DFT results

Compound & Theory & Energy change on exchange with a surface atom [eV] \\
\hline
Ti/Cu(100) (single adatom) & r2SCAN+rVV10 & -0.494 \\